Computed values

| formula | symmetry | method | remark | energy of mixing from ScPt2Ag and ScCo2Ag in the P4/mmm structure [meV/atom] |
|---|---|---|---|---|
| Sc2CoPt3Ag2 | Fmmm | r2SCAN | doubtful: the cell and its end members may not have kept one structure | 18.26 |